monoclinic Ba2SmZrO6 (C2/m) by GGA-PBEsol → mean distance from the Sm site to its 6 nearest neighbours 2.205 Å